P_Ni substitutional defect at the (110) twin boundary in MnP-type NiSi, solute replacing Ni at 2.7 Å from the GB plane, coverage of 1 atom per 0.68 nm²
functional: DFT-r2SCAN
remark: not checked against measurements
segregation energy from a substitutional site in bulk NiSi (negative if bound): -0.35 eV